Calculated properties

## monoclinic HfO2(001) after amination, bearing bridging NH2 at 3.8 nm⁻² and bridging OH at 3.8 nm⁻², loss peak (mostly the scissor of NH2 bonded to two Hf) in the infrared difference spectrum (after less before, reacting groups only, field normal to the surface, 20 cm-1 line width) of the step N-H* + HfCl4 → N-HfCl3* + HCl, 1.1 nm² per periodic cell
r2SCAN+rVV10 results
remark: not checked against measurements; the product may have lower forms
infrared intensity lost (per cell, as that of one line of the same height): 53 km/mol

## bare wurtzite ZnO(10-10), recoil ejection of O from the surface, T = 0 K, cell area A = 1.34 nm², E_recoil = 8.016 eV, outward and ⊥ surface, O bound to 4 substrate Zn atoms, height −0.99 Å relative to the topmost atom, single trajectory
r2SCAN molecular dynamics results
rise of the O (at 5.56 fs): 0.54 Å
rise of the O (at 11.4 fs): 1.08 Å
rise of the O (at 16.59 fs): 1.52 Å
rise of the O (at 23.8 fs): 2.05 Å
rise of the O (at 33.14 fs): 2.58 Å
rise of the O (at 42.72 fs): 3.02 Å

## threefold-coordinated C atom with one dangling bond and three Si neighbours, near the interface between SiO2 and the polar (0001) and (000-1) faces of 4H-SiC (model no. 3), 0.8 Å into the 4H-SiC from interface 2, the C face, (000-1), of 4H-SiC against SiO2, total charge 0, reaction: C• + H2 → C-H + H
r2SCAN + harmonic transition-state theory results
remark: one path at one site in one model; only H's modes are counted; no tunnelling; the same calculation in HSE06 missed its lab check
kinetic isotope effect on the forward rate, hydrogen over deuterium (at 125 °C): 4.3
kinetic isotope effect on the reverse rate, hydrogen over deuterium (at 125 °C): 2.7

## the gas-phase protolysis HfF4 + HN(CH3)2 → Hf(N(CH3)2)F3 + HF
ωB97X-D3(BJ) results
reaction entropy at 298 K and 1 bar: -2.6 J/(mol K)
zero-point contribution to the reaction enthalpy: -9.8 kJ/mol

## alpha-quartz SiO2 (P3221), Mg on Si's site next to N on O's site, in its lowest form at each charge
HSE06 results
remark: the supercell may bias an open shell's anisotropy; not checked against measurements
lowest principal value of the elastic dipole (positive if it expands the crystal) (charge +2, Fermi level at the valence band top): -3.6 eV
middle principal value of the elastic dipole (positive if it expands the crystal) (charge +2, Fermi level at the valence band top): 1.1 eV
highest principal value of the elastic dipole (positive if it expands the crystal) (charge +2, Fermi level at the valence band top): 7.4 eV

## added Sc atom in a-Si2N2O, most stable site in each amorphous cell, cell-averaged
r2SCAN results
remark: not checked against measurements; a learned potential made the glass; the guest binds to a flaw of the glass in some cells
transition level above valence band (+3/+1): 0.52 eV

## bare AlN(10-10), ordered monolayer of the amine C10H6F17N (R-NH2 → RNH2*, R = 1H,1H,2H,2H-perfluorodecyl), 3.24 molecules per nm², 1 per cell
rev-vdW-DF2 results
remark: this kind of calculation missed its lab check; such tilts were far too large; protons moved, so the layer isn't quite the equation's product
tilt of the tails from the surface normal: 39 degrees

## monoclinic zirconia (P21/c), (Hf_Zr–Ta_Zr) defect complex, 0 charge state, S = 1/2, symmetry close to C1
r2SCAN on HSE06 geometries results
net spin on all the Hf atoms: 0.00 electrons
net spin on all the O atoms: 0.24 electrons
net spin on all the Ta atoms: 0.59 electrons
net spin on all the Zr atoms: 0.16 electrons

## bare NiSi(010), in the setting Pnma, whose b is the shortest axis, C atom (bonded to H, C and N, and to Ni of the surface) of intact adsorbed pyrrole, coverage 0.89 per nm²
r2SCAN ΔSCF on r2SCAN+rVV10 geometries results
remark: not checked against measurements; the thin slab distorts; the surface is metastable, as it has a lower form
core-level C 1s binding-energy shift (relative to C bonded to H, N and C in gaseous pyrrole, after adding the adsorbate-free surface's work function): -0.59 eV
initial-state part of the C 1s shift (relative to C bonded to H, N and C in gaseous pyrrole, after adding the adsorbate-free surface's work function): 2.28 eV
final-state (screening) part of the C 1s shift (relative to C bonded to H, N and C in gaseous pyrrole, after adding the adsorbate-free surface's work function): -2.87 eV

## alpha-alumina (R-3c), (Ca_Al–Ge_Al) defect complex, charge 0, atom: Ge with 6 O at 1.89 to 1.92 Å, part of the defect
r2SCAN ΔSCF results
remark: such values missed their lab check
core-level Ge 2p binding-energy shift (relative to Ge on Al's site at charge +1): -0.64 eV
initial-state part of the Ge 2p shift (relative to Ge on Al's site at charge +1): -0.64 eV
final-state (screening) part of the Ge 2p shift (relative to Ge on Al's site at charge +1): 0.00 eV

## interstitial H in amorphous In-Mg oxide (In:Mg = 5:1)
r2SCAN results
remark: a learned potential made the glass; not checked against measurements; the RPA puts such levels lower in energy; some of its traps are shallow in r2SCAN, and may ionise in a larger cell
standard deviation over sites of the transition level (+1/-1): 0.21 eV
standard deviation over sites of the transition level (+1/-1, after any downhill hop at each charge): 0.21 eV

## Re_n (n = 3) on bare rutile-phase TiO2(110), without surface reaction
PBEsol results
remark: the same calculation in r2SCAN+rVV10 missed its lab check; depends on the slab's thickness; the flat form isn't level
energy of the heaped or upright form less the flat-lying form: -0.44 eV

## C (carbon) (Fd-3m), N_C center, total spin moment of 0 μB in the +1 charge state and 1 μB in the 0 charge state
DD-r2SCAN results
mass-weighted displacement ΔQ between the charge states (+1/0): 1.44 amu^½ Å
largest displacement of an atom between the charge states (+1/0): 0.25 Å

## nitrogen vacancy near the interface of (0001)-oriented GaN with HfO2, 0.9 Å into the GaN from interface 2, the N face, (000-1), of GaN against HfO2, at a site bonded to 3 Ga + 1 Hf, Fermi level at the VBM of GaN, against N2 molecules
HSE06 results
remark: one site in one model; the defect moves or rebonds away from this site; includes a wider rearrangement of the stack; not checked against measurements
formation energy (charge +3): -5.37 eV
formation energy (charge +2): -2.29 eV

## HfSiO4 (hafnium silicate) (I41/amd), (B_Si–F_O) defect complex, charge +1, spin 1/2, about Cs symmetry, nucleus: Si with 4 O at 1.62 to 1.63 Å, 3.2 Å from the atom with the most spin
HSE06 results
remark: the isotropic part lacks core polarization
isotropic ²⁹Si hyperfine coupling a: 1.37 MHz
axial ²⁹Si hyperfine coupling b (A∥ = a + 2b): -0.34 MHz

## IrSi (iridium monosilicide) (Pnma), freestanding 1.94 nm thick membrane with (100) surface orientation, made, 21 atomic layers thick, Si surface and Ir subsurface layers on each side, 1.00 Å apart before relaxation
r2SCAN results
remark: this method missed its lab check on elements' work functions
work function: 5.00 eV

## HfS2 (hafnium disulfide) (P-3m1), (10-10) face, 1T, 15.7 Å slab cleaved along a stepped path, in-plane cell 3.63 × 11.75 Å, S at 2.22 Å below the top atomic layer's outermost atom
r2SCAN+rVV10 results
remark: may depend on the slab's thickness
Bader charge: -1.08 e
shortest S-Hf distance: 2.565 Å

## 3C-silicon carbide (F-43m), F_C center, defect charge +2, spin moment 1 μB, 1×10²⁰ defects per cm³, phonon-electron scattering not included
r2SCAN + T-matrix and Boltzmann transport results
remark: this method missed its lab check on dopants that give free carriers; the defect's scattering is probably a little low; leaves out scattering by the defect's spin or reorientation; rough, as an atom is too loosely held to be harmonic
mean phonon-defect scattering rate (2 THz): 15 ns⁻¹
mean phonon-defect scattering rate (3 THz): 150 ns⁻¹
mean phonon-defect scattering rate (4 THz): 19 ns⁻¹
mean phonon-defect scattering rate (6 THz): 100 ns⁻¹
mean phonon-defect scattering rate (8 THz): 180 ns⁻¹
mean phonon-defect scattering rate (12 THz): 85 ns⁻¹

## chlorine-terminated silicon (111) with one chlorine atom on each outermost silicon atom, F atom (bonded to Si of the surface; F-surface Si 1.60 Å) of reacted ClF3 (split into Cl (on Si), 2 × F (on Si) and Cl2FSi (with Cl2Si from the slab, with no bond to the surface)), 0.87 nm⁻² coverage
PBEsol ΔSCF on r2SCAN+rVV10 geometries results
remark: not checked against measurements; other products may be lower
core-level F 1s binding-energy shift (relative to F bonded to Cl in gaseous ClF3, a mean over 3 such atoms): -2.38 eV

## first transition state in the aqueous oxidation of the In-As bond of In(OH)2(H2O)-AsH2 (a cluster model of InAs) by H2O2, 3 further explicit waters, etchant at 1 mol/L, multistep oxidation; at this point: As-O forms, O-O breaks and 2 H transfers
ωB97M-V/SMD//B3LYP-D4 results
remark: probably too high, as this functional overestimates saddles with a long O-O bond
intrinsic atomic orbital charge on the leaving As: 0.00 e

## Si3H8* → SiH3SiH2* + SiH3* on I-precovered, Si-terminated NbSi2(10-12) (5.2 I/nm²), slab cell with a surface area of 1.53 nm²
harmonic transition-state theory on RPBE//rev-vdW-DF2 results
remark: the layer rearranges into a higher form than its reference, and a lower one may exist; an adsorbed state may be short-lived; DFT didn't follow the whole path
log10 of the backward rate constant in s⁻¹ (300 °C, per site at unit coverages): -4.4

## a 6-atom Zn cluster on bare Ge(100), with buckled dimers (p(2×2)), unreacted with the surface
r2SCAN+rVV10 results
remark: this method missed its lab check; may include a change of the surface itself; an atom lies within the surface
energy of the heaped or upright form less the flat-lying form: 0.94 eV

## amorphous mixed oxide of indium, gallium and zinc in the atomic proportions 3:2:1, O atom (bonded to 3 In; to 2 In and 1 Ga without the defect; 2.26 Å from the defect) at interstitial H (charge -1; as H on metal; nearest metals Ga at 1.5 Å, In at 2.3 Å, Ga at 3.4 Å, Ga at 3.7 Å and Zn at 3.8 Å)
HSE06 on r2SCAN geometries results
remark: such values missed their lab check; a learned potential made the glass; usually not the lowest form at this charge; includes a lasting rearrangement of the glass
quadrupole coupling C_Q of ¹⁷O: 5.86 MHz

## (100) surface of Si0.5Ge0.5 with each dimer capped by OH at silicon and H at germanium, the groups alternating sides along the row, reacted Hf(NMe2)4 (turned into C8H25HfN4 (with H from the slab, on O)), 0.82 nm⁻² coverage
r2SCAN on r2SCAN+rVV10 geometries results
remark: one random arrangement of the alloy; other products may be lower
shift of the vacuum level by the adsorbate (relative to the adsorbate-free surface): -0.32 eV

## MoSi2 (molybdenum disilicide) (I4/mmm), Pd diffusing interstitially
PBEsol on r2SCAN geometries results
remark: not checked against measurements
migration barrier (within the (001) plane): 3.04 eV
upper bound on the migration barrier (in all three dimensions): 3.64 eV

## bare GaAs (110) substrate, Ga atom (bonded to 3 C, and to As of the surface) of intact adsorbed GaEt3, 0.74 nm⁻² coverage
PBEsol ΔSCF on r2SCAN+rVV10 geometries results
remark: not checked against measurements; at best metastable, as a reacted form is lower
core-level Ga 2p3/2 binding-energy shift (relative to Ga bonded to 3 C in gaseous GaEt3): -1.91 eV

## [Pd(C2H8N2)2]2+ in water, square planar, singlet, ligand bound by 4 amine N; ligand, in any protonation state: ethylenediamine
ωB97M-V/SMD//B3LYP-D4 with no outer waters results
HOMO energy: -9.972 eV
LUMO energy (may be a diffuse state): 0.531 eV
continuum solvation energy: -788.3 kJ/mol
dipole moment (about the center of mass): 0.00 D

## amorphous mixed oxide of indium, gallium and zinc in the atomic proportions 1:2:1, O atom (neighbours Ga at 1.93 Å (which has 4 O), Ga at 1.97 Å (4 O), In at 2.34 Å (5 O), In at 2.36 Å (6 O); 3.12 Å from the defect) at an O vacancy holding one H (charge 0; as H on metal; the missing O was bonded to 1 In, 1 Ga and 1 Zn; nearest metals Zn at 1.7 Å, Ga at 2.0 Å, In at 2.6 Å, Ga at 3.1 Å and Ga at 3.3 Å)
HSE06 on r2SCAN geometries results
remark: not checked against measurements; a learned potential made the glass; it may ionize in a larger cell; this form is never the stable one in HSE06
isotropic ¹⁷O hyperfine coupling: -49.1 MHz
principal ¹⁷O hyperfine value (smallest in size): -40.7 MHz
principal ¹⁷O hyperfine value (middle in size): -41.1 MHz
principal ¹⁷O hyperfine value (largest in size): -65.5 MHz

## epitaxial Al0.25Ga0.75N on GaN(0001) with no misfit strain relaxation, N atom (bonded to 4 Ga at 1.91 to 1.97 Å; 2.4 Å from the defect's centre; 4.3 Å into the GaN from the interface at the Ga face (0001) of GaN) at interstitial H (charge -1; 2.9 Å into the GaN from the interface at the Ga face (0001) of GaN) in a stack
r2SCAN ΔSCF on HSE06 geometries results
remark: atoms' shifts narrowly missed their lab check; one small model of the interface; the alloy is an ordered stand-in
core-level N 1s binding-energy shift (relative to the mean line inside the GaN without the defect): -0.76 eV

## OH⁻-mediated In–P bond scission in the InP model cluster In(OH)2(H2O)-PH2 in water, reactants plus 2 explicit H2O, etchant conc. 1 M, hydrolysis route
ωB97M-V/SMD//B3LYP-D4 results
remark: this method missed its lab check; the change with temperature is unreliable; the metal has fewer neighbors than in many solids, so may react far more easily than its film; the metal may hold too few waters; ωB97M-V's barriers on metals are below measured ones
Gibbs energy barrier at 80 °C (largest rise from the reactants or any minimum reached first): 103.4 kJ/mol
log10 of the Eyring rate per bond in s⁻¹ (80 °C, 1 mol/L of etchant): -2.4

## HfB2 (hafnium diboride) (P6/mmm), vacancy-mediated Ir diffusion, Hf-site substitutional–vacancy pair, vacancy also on the Hf site
r2SCAN results
remark: not checked against measurements; may not be converged with the cell's size
solute-vacancy binding energy (positive if they attract): 0.52 eV

## gaseous AlCl3(C2H4), name: trichloro(ethylene)aluminium
binary-encounter-Bethe (BEB) theory on Hartree-Fock orbitals with an ωB97M-V threshold results
remark: not checked against measurements
total electron-impact ionization cross section at 12 eV: 0.102 Å²